With HSE06, we obtain for TaNaCs2Te2Se2 in C2, no. 5 (remark: doubtful: it includes the strain energy of another functional's geometry) a ΔH_mix relative to Cs2NaTaSe4 (I-42m) and Cs2NaTaTe4 (I-42m) of -3.369 meV atom⁻¹.